First-principles data

Task: estimate the DFT (PBEsol) result for amorphous HfSi (melt-quenched) (remark: a learned potential made the glass).
Answer: typical distance from Hf to the nearest Hf 3.04 Å, typical distance from Hf to the nearest Si 2.64 Å and typical distance from Si to the nearest Si 2.46 Å